We ran r²SCAN+rVV10 on wurtzite GaN co-doped with Li (8.33% of cation sites) and Hf (16.7% of cation sites) (zero pressure, one Ga$_{36}$Hf$_{8}$Li$_{4}$N$_{48}$ SQS) (remark: not checked against measurements) and found that its longitudinal sound speed along c at open circuit is 6.45 km/s.